First-principles data

Formula & Space group & Case & Functional & Result \\
\hline
HfZrO4 & Pmmn & -0.8% uniaxial strain along [100] & PBE & calculated band gap 4.21 eV \\
orthorhombic K$_2$BaSi$_4$ & Ima2 & ε_[010] = +1.6%, uniaxial & r2SCAN+D3(BJ) & calculated smallest direct gap 1.535 eV \\